Computed values

Zr4Rh3Pd (Pm); DFT-r2SCAN; plasma frequency 3.07 eV; rms Fermi velocity 2.79 ×10⁵ m/s; resistivity times mean free path 16.1 ×10⁻¹⁶ Ω m²; lowest plasma frequency 2.87 eV; highest plasma frequency 3.17 eV; resistivity times mean free path along best axis 14.7 ×10⁻¹⁶ Ω m²